Calculated properties

According to r²SCAN+rVV10, a polar o-phase (Pca21) HfO2 (001) film with 6 layers of metal ions and vacuum on both sides (polar axis c, with 2 × (O replaced by 2 F) on each face per 26 Å² cell, faces named by its polarization as cut) (remark: not checked against measurements; the film left that phase as it relaxed, and what it became depends on the search; the k-mesh can miss a band edge) has an ionization energy (IE) of the surface toward which the polarization points of 7.75 eV, an ionization potential (IP) of the negative polar face of 7.75 eV, an Eea (positively polarised face) of 3.05 eV, an Eea (negatively polarised face) of 3.05 eV and a computed bandgap energy (counting any surface states) of 4.70 eV. According to one-shot HSE06 on r²SCAN+rVV10 orbitals and geometries, a free-standing (100) film of 6 cation layers cut from polar orthorhombic (Pca21) ZrO2 (polar axis c, with 1 HF taken up on each face per 26 Å² cell) (remark: not checked against measurements; sensitive to the arrangement of H; the k-mesh can miss a band edge) has an ionisation potential averaged over the two faces of 8.76 eV, an electron affinity E_vac − EC (avg. of both sides) of 3.04 eV and a computed bandgap energy (counting any surface states) of 5.72 eV.